Formula & Symmetry & Method & Formation energy [eV/atom] \\
\hline
FeHPO$_{4}$·H$_{2}$O & #4 & r2SCAN+U & -1.7 \\
B$_{2}$BaO$_{6}$Si & #9 & r²SCAN & -2.9 \\
LiZrNF2 & R3m & rev-vdW-DF2 & -2.6 \\
Li2Sn & P6/mmm & r²SCAN & -0.4 \\